ZrSn4S7Se3 [P3m1], P substituting for Se (site 1 of 3), 1 in 9
functional: HSE06+D3(BJ)
remark: doubtful: a missing or small moment may come from starting with too little spin, or none
calculated widest gap near the Fermi level: 0.798 eV
net spin moment of the cell: 0.000 μB
largest spin moment on one atom: 0.000 μB

perovskite YGaO$_3$, tin atom occupying a gallium lattice site, 1 in 8
functional: r2SCAN
calculated widest gap near the Fermi level: 4.063 eV
calculated gap between filled and empty levels: 0.000 eV

monoclinic ordered Sn$_{0.125}$Ge$_{0.75}$Si$_{0.125}$ [Pm, #6]
functional: HSE06
calculated widest gap near the Fermi level: 0.350 eV
calculated gap between filled and empty levels: 0.350 eV

monoclinic strontium molybdate(VI) [C2/c, #15]
functional: LDA
calculated widest gap near the Fermi level: 3.835 eV
calculated gap between filled and empty levels: 3.835 eV